Computed values

MgO [Fm-3m, #225], Os dopant on a Mg site (Os_{Mg}), charge -1, spin 1/2, about D4h symmetry, nucleus: Mg with 6 O at 1.90 to 2.13 Å, 4.33 Å from the atom with the most spin, mean of 2 alike
functional: r2SCAN on HSE06 geometries
²⁵Mg NQCC: -13.0 MHz
Voronoi atomic spin population ρ: 0.011 electrons

InP [F-43m, #216], interstitial copper at the 90° Shockley partial with an indium core, Burgers vector 1/6⟨112⟩, line along ⟨110⟩, glide plane (111), core structure: glide set, with the double-period reconstruction, one defect per 16.7 Å of line
functional: dielectric-dependent r2SCAN hybrid on r2SCAN geometries
remark: the same calculation in r2SCAN missed its lab check in Si; includes the potential of a charged line, which depends on the cell
defect–dislocation interaction energy at defect charge q = +1, with attraction counted as positive: 0.84 eV

hexagonal InN, C dopant on a N site (C_{N}), neutral, 1 unpaired electron, 1e20 defects/cm³, averaged over directions
functional: HSE06 (partly with r2SCAN force constants) + T-matrix and Boltzmann transport
remark: the same calculation in r2SCAN missed its lab check; leaves out scattering by the defect's spin or reorientation; rough, as its electronic state depends on the k-points
lattice thermal conductivity (T = 300 K, boundary mean free path Λb = 20 nm): 10.5 W/m·K
lattice thermal conductivity (T = 300 K, boundary mean free path Λb = 100 nm): 22.2 W/m·K
lattice thermal conductivity (T = 300 K, boundary mean free path Λb = 1000 nm): 35.5 W/m·K

amorphous Ga2O3 (a-Ga2O3), Ga atom (bonded to 5 O; 2.88 Å from the defect) at interstitial H (charge -1; as a hydroxyl; nearest metals Ga at 2.5 Å, Ga at 2.5 Å, Ga at 2.7 Å, Ga at 2.9 Å and Ga at 3.1 Å)
functional: LAK on r2SCAN geometries
remark: such values missed their lab check; a learned potential made the glass; metals trap two of the electrons
quadrupole interaction constant C_Q of the ⁷¹Ga nucleus: -21.5 MHz

ZrB2 [P6/mmm, #191], one F atom captured by the B monovacancy, F next to 3 Zr and 4 B
functional: r2SCAN+rVV10 on rescaled r2SCAN geometries
remark: not checked against measurements
binding energy Eb between the vacancy and the F interstitial (zero-point vibrations omitted, positive if binding is favourable): 3.36 eV
vacancy trap binding energy for the fluorine interstitial (attraction positive, r2SCAN ZPVE included): 3.37 eV

layered hexagonal (held flat) Al0.75Sc0.25N with O on 6.25% of anion sites and compensating vacancies on 2.08% of cation sites, clamped to the wurtzite phase's (0001) plane at +3% biaxial strain, one quasi-random Al35Sc12N45O3 cell
functional: r2SCAN
remark: not checked against measurements
cell length a: 3.322 Å
lattice parameter c: 4.339 Å

gas-phase ligand-exchange reaction Sn(CH3)4 + BH3 → SnH(CH3)3 + BH2CH3
functional: CCSD(T)//ωB97X-D3(BJ)
remark: not checked against measurements
enthalpy of reaction at 298 K: -22.6 kJ/mol

amorphous In-Zn oxide (In:Zn = 2:1), Zn atom (bonded to 4 O at 1.93 to 2.03 Å) (the lower in coupling of 2 such), defect-free, quenched sample 4
functional: HSE06 on r2SCAN geometries
remark: such values missed their lab check; a learned potential made the glass
zinc-67 quadrupolar coupling C_Q: -16.2 MHz